## UCuSb2 (P21/m)
r2SCAN results
density of states at the Fermi level with spin-orbit coupling: 0.39 per eV per atom